{"compound": "ZnWO4", "space_group": "P2/c", "system": "-1% uniaxial strain along [001]", "method": "HSE06", "longest distance from O to its first shell of neighbours [Å]": 2.132, "mean transverse strain [%]": 0.391}
{"compound": "ScGaO3", "space_group": "#15", "method": "SevenNet-l3i5 (machine-learned potential)", "volume [Å³ per atom]": 12.1}